{"formula": "Pd4La2Ge3As", "sg": "P4mm", "case": "neutral Ge-site vacancy (site 3 of 3), 30 atoms per supercell, pure elements as reference", "xc": "SevenNet-0 (machine-learned potential)", "formation energy [eV]": 1.27}
{"formula": "InSeO3F(010) slab", "sg": "P2_1/m", "case": "10.2 Å thick film", "xc": "HSE03", "electron affinity [eV]": 3.80}